First-principles data

Compound & Symmetry & Functional & Result \\
\hline
Li2Ba2HfS5 (111) & No. 12 & r2SCAN & surface energy σ 0.52 J m⁻² \\
LaNi2In2 & No. 12 & PBEsol & ρ_calc 8.09 g cm⁻³; formation energy with respect to competing phases 4 meV atom⁻¹; DOS(E_F) 0.60 per eV per atom \\